crystal & space group & case & method & remark & result \\
\hline
tetragonal SrSiF$_{6}$ (strontium hexafluorosilicate) & P4$_{2}$/mcm & - & r2SCAN & - & magnetic moment per atom 0.00 μ_B/atom \\
rhombohedral IrZn$_{2}$Sb & R$\bar{3}$m & - & r2SCAN+rVV10 & - & formation energy from the elements -0.13 eV/atom \\
monoclinic SrZnNiO$_{3}$ & C2/m & - & r2SCAN+U & - & formation energy from the elements -1.95 eV/atom \\
orthorhombic SmAsS & Pnma & - & r2SCAN & - & formation energy from the elements -1.82 eV/atom \\
monoclinic Au$_{2}$Sn$_{2}$O$_{3}$ & Pm & - & r2SCAN+rVV10 & - & cell volume per atom 14.5 Å³ per atom \\
hexagonal Fe$_{3}$Al$_{2}$Ge & P6$_{3}$/mmc & - & r2SCAN & - & formation energy from the elements -0.14 eV/atom \\
(100) monoclinic NaFeGa$_{4}$O$_{8}$ surface & P2/m & - & r2SCAN+U & may be polar & surface energy per unit area 1.30 J/m² \\
(211) cubic Ba$_{4}$TiAs$_{4}$ surface & P$\bar{4}$3n & - & r2SCAN & may be polar & surface energy per unit area 0.77 J/m² \\
monoclinic InAlO & Pm & - & r2SCAN & - & formation energy from the elements -1.77 eV/atom \\
triclinic Cu$_{2}$CoSbO$_{5}$ & P$\bar{1}$ & - & r2SCAN+U+rVV10 & - & computed minimum vertical gap between the valence and conduction bands 0.83 eV \\
hexagonal LaTiGe$_{3}$ & P6$_{3}$/mmc & - & r2SCAN & - & formation energy from the elements -0.78 eV/atom \\
monoclinic VWCu$_{2}$ & P2$_{1}$/m & - & r2SCAN & - & formation energy from the elements -0.01 eV/atom \\
Na6Cd2O2(O2)3 & P-6m2 & (10-10) surface & r2SCAN+rVV10 & may be polar & surface energy per unit area 0.92 J/m² \\
hexagonal Pd$_{12}$GeSi$_{5}$ & P$\bar{6}$2m & - & PBEsol & - & formation energy from the elements -0.74 eV/atom \\
LiAgSn2F10·2H2O & P1 & - & HSE06 & - & computed VBM–CBM gap 4.20 eV \\
Cu3Sn2O5 & Cmc21 & - & r2SCAN+rVV10 & - & magnetic moment per atom 0.00 μ_B/atom \\